DFT results

- HfFeSb (F-43m, #216): DFT (r2SCAN) magnetization M 0.33 Bohr magnetons per atom